Computed values

DFT-r2SCAN gives Al1 La1 O6 Sn1 Ti1 (F$\bar{4}$3m, no. 216) an energy of formation of -3.03 eV/atom.
MACE-MPA-0 (machine-learned potential) gives Ba2NbPbO6 (P4/mmm) an energy of formation of -2.44 eV/atom.
DFT-PBEsol predicts that the sodium copper magnesium telluride NaCuMgTe$_{2}$ (P$\bar{4}$m2, no. 115) has an energy of formation of -0.43 eV/atom.
DFT-PBEsol gives BiAlNb₆ (Pm-3, no. 200) an energy of formation of -0.10 eV/atom.
DFT-PBE gives Ta6PbSn (Pm-3) an energy of formation of 0.13 eV/atom.
DFT (LDA) gives the zirconium nitride Zr$_{3}$N (R$\bar{3}$c, no. 167) (remark: doubtful: it includes the strain energy of another functional's geometry) an energy of formation of -1.14 eV/atom.
r²SCAN+rVV10 predicts that In1 Sb1 Te3 (C2/m, no. 12) (remark: doubtful: it includes the strain energy of another functional's geometry) has an energy of formation of -0.25 eV/atom.
DFT (LDA) gives GaAlAsSb (P3m1) (remark: doubtful: it includes the strain energy of another functional's geometry) an energy of formation of -0.24 eV/atom.
DFT-PBEsol gives Sn2SiGeO8 (Pmmm) an energy of formation of -1.88 eV/atom.
DFT-PBEsol predicts that I2 N2 Sr2 Ti1 (I4/mmm, no. 139) has an energy of formation of -1.48 eV/atom.
PET-OMat-S (machine-learned potential) predicts that intermetallic Fe$_{2}$CoPd (Cmmm, no. 65) has an energy of formation of 0.01 eV/atom.
PBE+U gives the iron thallium oxide Fe$_{3}$TlO$_{4}$ (I4/m, no. 87) an energy of formation of -1.27 eV/atom.
TPSS predicts that dimagnesium silicate (Mg$_{2}$SiO$_{4}$) (P$\bar{3}$m1, no. 164) (remark: doubtful: it includes the strain energy of another functional's geometry) has an energy of formation of -2.86 eV/atom. In experiments on Mg2SiO4 (olivine, Pnma), the formation enthalpy is -2175.7 kJ/mol (298.15 K).
PBE+D3(BJ) predicts that the gallium niobium telluride GaNbTe$_{4}$ (P2/m, no. 10) has an energy of formation of -0.21 eV/atom.
DFT-PBEsol gives C1 Si9 (I$\bar{4}$, no. 82) an energy of formation of 0.05 eV/atom.
DFT (LDA) predicts that intermetallic CoAl$_{2}$ (I4/mmm, no. 139) has an energy of formation of -0.47 eV/atom.
DFT-PBE gives BeSO4 (F-43m) an energy of formation of -1.75 eV/atom. Experiment gives BeSO4 (α, I-4) a formation enthalpy of -288.05 kcal/mol (298 K).
vdW-DF-cx gives zinc germanium dinitride (ZnGeN$_{2}$) (P$\bar{6}$m2, no. 187) an energy of formation of 0.51 eV/atom.
DFT-PBEsol predicts that Ge1 Ni5 Pd1 Si5 (Pmm2, no. 25) has an energy of formation of -0.48 eV/atom.
PW91 predicts that Pt3PdGeSi3 (Pm) (remark: doubtful: it includes the strain energy of another functional's geometry) has an energy of formation of -0.56 eV/atom.
PET-OMat-S (machine-learned potential) predicts that intermetallic PdNiSn$_{2}$ (Pmn2$_{1}$, no. 31) has an energy of formation of -0.33 eV/atom.
DFT-PBEsol gives NiCuAl2 (P4/mmm) an energy of formation of -0.46 eV/atom.
PW91 predicts that ordered PbSe$_{0.25}$Te$_{0.75}$ (R$\bar{3}$m, no. 166) (remark: doubtful: it includes the strain energy of another functional's geometry) has an energy of formation of -0.43 eV/atom.
DFT-PBE predicts that C1 Li2 Mg2 O1 (R3m, no. 160) has an energy of formation of -0.64 eV/atom.
DFT (LDA) predicts that WPCl (P-6m2) has an energy of formation of -0.18 eV/atom.
DFT-PBEsol predicts that Pb2Cd3S4Se (Imm2) has an energy of formation of -0.46 eV/atom.
LAK gives Pb2 S2 Sn1 Te1 (Imm2, no. 44) (remark: doubtful: it includes the strain energy of another functional's geometry) an energy of formation of -0.46 eV/atom.
SevenNet-0 (machine-learned potential) gives ScAl3O6 (R3) an energy of formation of -3.14 eV/atom.
DFT-PBEsol predicts that the titanium tantalum nitride TiTaN$_{2}$ (P4/mmm, no. 123) has an energy of formation of -1.57 eV/atom.
DFT-r2SCAN gives ordered AlP$_{0.5}$As$_{0.5}$ (R3m, no. 160) (remark: doubtful: it includes the strain energy of another functional's geometry) an energy of formation of -0.68 eV/atom.
DFT-PBEsol predicts that the magnesium zinc oxide Mg$_{2}$Zn$_{5}$O$_{7}$ (Cm, no. 8) has an energy of formation of -1.83 eV/atom.
PBE+U predicts that the manganese indium oxide Mn$_{5}$In$_{3}$O$_{14}$ (P31m, no. 157) has an energy of formation of -1.47 eV/atom.